Task: estimate the r2SCAN result for an O atom (bonded to 2 In and 2 Zn; to 2 In and 1 Zn without the defect; 2.48 Å from the defect) at an O vacancy holding one H (charge -1; as H on metal; the missing O was bonded to 1 In, 1 Ga and 1 Zn; nearest metals In at 1.5 Å, Ga at 1.7 Å, Zn at 1.9 Å, Zn at 3.4 Å and Zn at 3.4 Å) in low-density a-InGaZnO4 (ρ = 5.24 g/cm³) (remark: not checked against measurements; a learned potential made the glass; metals trap two of the electrons, and in HSE06 such forms are almost never as stable as charge +1; without the cell's charged background, about 0.2 eV higher per unit of positive charge; with the core hole its sign may differ).
Answer: initial-state O 1s core-level binding energy shift relative to the O average in the defect-free film -0.57 eV and initial-state contribution to the O 1s binding energy shift, referenced to the same atom with no defect present 0.28 eV

Task: estimate the transition-state theory on rev-vdW-DF2//r2SCAN+rVV10 result for tetrakis(dimethylamido)hafnium adsorbed on a full inhibitor layer of acetylacetone (enol) (bound by Hacac → C5H7O2* + ½ H2; 2.7 per nm²), less one molecule per cell, on bare W(110) (1.48 nm² cell, gas at 10 Pa) (remark: not checked against measurements; with estimated vibrations).
Answer: log10 of the equilibrium fractional coverage by the intact molecule at 250 °C, ignoring reactions -9.1

Task: estimate the scalar-relativistic ωB97M-V result for the isolated neutral W–Au diatomic system (lowest electronic state found, head-on collision, by centre-of-mass energy) (remark: not checked against measurements).
Answer: minimum internuclear distance at a collision energy of 1000 eV 0.774 angstrom and minimum internuclear distance at a collision energy of 3000 eV 0.586 angstrom

Q: What does rev-vdW-DF2//r2SCAN+rVV10 give for the ligand transfer F* + HBr → Br* + HF, which hands Br to a top Zr atom (originally bonded to 5 F and 3 O) on fluorinated (-111) surface of monoclinic ZrO2 with 18.0 F atoms per nm² (1.33 nm² cell) (remark: not checked against measurements; the starting site has a lower form; the surface is metastable, as it has a lower form)?
A: The initial-state adsorption energy E_ads (negative values indicate binding) is -0.26 eV.

Q: What does r2SCAN give for GaN (space group P63mc) with 2.08% Cd occupancy of the Ga sites (9.2×10²⁰ Cd atoms per cm³) (periodic array of neutral dopants, at the undoped r2SCAN lattice, no spin-orbit coupling) (remark: not checked against measurements)?
A: The E_VBM − E_F of the pure host at equal hole concentration with a homogeneous compensating background charge is 0.133 eV.

Q: What does r2SCAN give for the polar Pca2₁ phase of HfO2 with 6.25 cat.% Si ((001) film at -2% biaxial strain, one quasi-random Hf30Si2O64 cell, lowest unconstrained path found for polarization reversal in 32 formula units) (remark: not checked against measurements; the saddle is unconfirmed)?
A: The polarization switching barrier is 14.8 meV per formula unit.

Q: What does harmonic transition-state theory on rev-vdW-DF2 give for AlI* → Al* + I* on Mo(110) (remark: this method missed its lab check on barriers)?
A: The log₁₀ of the forward rate constant k_f (s⁻¹) at 200 °C is 12.1, the log₁₀ of the forward rate constant k_f (s⁻¹) at 300 °C is 12.1, the log₁₀ of the forward rate constant k_f (s⁻¹) at 400 °C is 12.1, the log₁₀(k_−1/s⁻¹), reverse step, per site with θ = 1 for each reacting adsorbate, T = 300 °C is 8.3 and the log10 of the probability of reaction per surface impingement from the gas at 300 °C is 0.0.

Task: estimate the optB88-vdW//rev-vdW-DF2 result for the reaction RhH(PF3)2* → Rh(PF3)2* + H* on Si-terminated MnP-type RhSi(011) (axes b < a < c) (remark: this method puts whole depositions too far uphill).
Answer: energy of reaction with all species adsorbed separately -0.17 eV

Task: estimate the PBEsol result for wurtzite ZnO with Mg on 25% of the cation sites, with the dopants filling adjacent basal planes in turn (stress-free, Zn36Mg12O48 cell) (remark: not checked against measurements).
Answer: open-circuit LA velocity along c, v_L^D 6.60 km s⁻¹

Task: estimate the PBEsol result for wurtzite AlN with Mg on 16.7% of the cation sites and Zr on 16.7% of the cation sites (stress-free, one quasi-random Al32Mg8Zr8N48 cell, single domain) (remark: not checked against measurements).
Answer: piezoelectric tensor element e33 2.49 C/m², piezoelectric tensor element e31 -0.72 C/m², piezoelectric tensor element e15 -0.32 C/m² and e31,eff of a substrate-clamped thin film -2.15 C/m²

Task: estimate the r2SCAN+rVV10 result for Gd-substituted m-phase Hf0.5Zr0.5O2 (P21/c) with a Gd cation fraction of 12.5% and a compensating O-vacancy fraction of 3.12% (stress-free, one quasi-random Hf14Zr14Gd4O62 cell).
Answer: Gd effective coordination number 6.7, average bond length of Gd 2.310 angstrom, Hf effective coordination number 6.5, average bond length of Hf 2.120 angstrom, Zr effective coordination number 6.5 and average bond length of Zr 2.138 angstrom

Q: What does CCSD(T)//ωB97X-D3(BJ) give for the gas-phase ion-pair formation e⁻ + SF3Br → SF3⁺ + Br⁻ + e⁻ (remark: not checked against measurements)?
A: The thermodynamic energy threshold E_thr at 0 K is 6.75 eV.

Q: What does r2SCAN+rVV10//rev-vdW-DF2 give for the splitting of surface-bound Ta(CH3)2 into surface-bound Ta(CH3) and CH3 on the nitrogen-terminated (10-11) face of the epsilon phase of TaN (remark: this method puts whole depositions too far uphill)?
A: The energy of reaction with all species adsorbed separately is 0.13 eV.

Q: What does r2SCAN ΔSCF on r2SCAN+rVV10 geometries give for a surface Ti atom (bonded to 5 N, and to N of the adsorbate; 0.1 Å below the adsorbate-free surface's top heavy atom) beside intact adsorbed NMe3 on bare, unpassivated (100) TiN (coverage 0.86 per nm²) (remark: its lab check passed, but had no case like this)?
A: The XPS chemical shift of Ti 2p3/2 from the substrate component is 0.18 eV, the initial-state Ti 2p3/2 chemical shift referenced to the substrate signal is 0.28 eV and the Ti 2p3/2 XPS shift due to final-state effects, measured from the substrate's own peak is -0.10 eV.

Q: What does PBEsol on HSE06 geometries give for a complex of a substitutional Mg impurity at the Hf site and a vacancy on the O sublattice (Mg(Hf)–V(O)) in monoclinic hafnium(IV) oxide (charge -1, spin 1/2, on the O site with 3 Hf at a mean 2.08 Å, about C1 symmetry, nucleus: Hf with 6 O at 2.04 to 2.23 Å, 3.39 Å from the atom with the most spin)?
A: The Voronoi atomic spin population ρ is 0.236 electrons.

Task: estimate the PBE0-D3(BJ) result for gaseous YCp2(NMe2).
Answer: dipole moment 0.72 D, highest occupied molecular orbital (HOMO) energy -5.47 eV, theoretical HOMO/LUMO gap, ΔE_H-L 4.27 eV, ZPE correction to the electronic energy 653.0 kJ/mol, standard molar entropy at 298 K 503 J/(mol K) and harmonic vibrational frequency of the most intense IR band 792 1/cm